crystal; system; functional; remark; result
atomic F adsorbed on α-cristobalite SiO2(101) with 4.9 Si-CH3 per nm²; coverage 0.61 per nm², reacted: on 1 Si, CH3 came loose from the slab, and in the surface 1 Si-C bond opened; rev-vdW-DF2//r2SCAN+rVV10; "not checked against measurements; other products may be lower"; adsorption energy of the reacted state relative to the gas-phase molecule (negative if exothermic) -3.15 eV
*SiHCH₂CHCH₂ → *SiCH₂CHCH₂ + *H on the Co/Si-terminated CoSi₂(110) facet; -; harmonic transition-state theory on rev-vdW-DF2; "this method missed its lab check on barriers; the saddle has no imaginary mode on a rigid slab"; log10 of the reverse rate constant in s⁻¹ at 300 °C, per site at unit coverages 9.0
gas-phase reaction e + GaH₂(OH₂) → GaH(OH₂) + H⁺ + 2e; -; CCSD(T)//ωB97X-D3(BJ); not checked against measurements; thermodynamic threshold energy at 0 K 15.38 eV
bond cleavage in isolated MnCl(CO)₂⁻ giving MnCl(CO)⁻ + CO; -; ωB97M-V//ωB97X-D3(BJ); "not checked against measurements; a ground state's spin is unsure; spin-contaminated"; energy of dissociation at 0 K 1.09 eV
O interstitial in amorphous In-Ga-Zn-O (In:Ga:Zn = 5:1:3); at a site where it rests at charge 0 as a peroxide ion, with O bonded to Ga at 2.03 Å, Zn at 2.14 Å, In at 2.37 Å, and O bonded to Zn at 2.13 Å, Zn at 2.21 Å, In at 2.31 Å, Fermi level at the conduction band minimum, against ½O2; HSE06; "a learned potential made the glass; not checked against measurements, and a related check on crystals missed; a single hole may be bound too weakly; one site in one model"; E_form, charge state -1 0.31 eV
RP-phase Ba₂ZrO₄; coherently strained (001) film, biaxial ε_∥ = 0%, P42/ncm symmetry; LDA; "not checked against measurements; functionals give different space groups"; "deformation energy vs. the unstressed lattice 0.0 meV per formula unit; ⟨σ_∥⟩ (tension positive) 0.0 GPa"
α-AlF3(01-12) with one added AlF3 unit; reaction Al(HCOO)* + 2 F* → AlF2(HCOO)(g) at the added Al atom (originally bonded to 5 F), 1.92 nm² cell; ωB97M-V//r2SCAN+rVV10; "not checked against measurements; a state may be metastable"; E_des of the etch product 3.26 eV
the reaction AlCl3F* → AlCl2F* + Cl* on Al/Ir-terminated IrAl(110); -; rev-vdW-DF2; -; "Al-Cl bond length in the transition state (breaking bond) 2.47 Å; magnitude of the TS imaginary frequency with the slab atoms held fixed 53 cm^-1; net Bader charge of the adsorbate at the transition state -0.57 e; E_ZPE(TS) − E_ZPE(IS) -0.03 eV"
clean TiN (100) facet; "reaction Ru(EtCp)2 → C14H17Ru* + H* (by C-H scission, on the surface's metal atoms; Ru(EtCp)2 = bis(ethylcyclopentadienyl)ruthenium) at a full inhibitor layer of methanethiol (bound by MeSH → CH3S* + ½ H2; 6.2 per nm²), less one molecule per cell,, simulation cell cross-section 1.78 nm²"; r2SCAN+rVV10; "not checked against measurements; a higher saddle may lie on the way"; "transition-state energy referenced to the reactants at infinite separation 2.00 eV; ΔE‡ (from the adsorbed state) 2.68 eV; ΔE_TS = E_TS(with inhibitor) − E_TS(without inhibitor), best site on each surface 1.67 eV"
amorphous indium gallium zinc oxide with an atomic ratio of In:Ga:Zn = 4:1:1; "O atom (bonded to 4 In; 3.15 Å from the defect) at an O vacancy holding one H (charge -1; as H on metal; the missing O was bonded to 4 In; nearest metals In at 1.8 Å, In at 2.0 Å, In at 2.6 Å, In at 2.8 Å and In at 3.4 Å)"; HSE06 on r2SCAN geometries; "such values missed their lab check; a learned potential made the glass; it may ionize in a larger cell; metals trap two of the electrons, and in HSE06 such forms are almost never as stable as charge +1"; ¹⁷O quadrupole coupling constant (C_Q) 2.50 MHz
Ru in place of one W atom 2.2 Å below the W(110) surface; -; rev-vdW-DF2; this method missed its lab check on pure metals; "E_sub (Ru replacing W, solid Ru and W as references) 0.78 eV; solute segregation energy (zero at the corresponding site 4.4 Å deep, negative where this site is more stable) 0.00 eV"
nitrogen substituting for oxygen in amorphous indium gallium zinc oxide (In:Ga:Zn = 3:1:2); at an O site originally bonded to Zn at 1.94 Å, Ga at 1.95 Å, Zn at 2.06 Å, In at 2.24 Å, Fermi level at the conduction band minimum, against ½N2 and ½O2; DD-PBE0; "a learned potential made the glass; not checked against measurements, and a related check on crystals missed; one site in one model; may include the glass's own relaxation"; "E_form, charge state +1 5.27 eV; E_form, charge state -1 3.11 eV"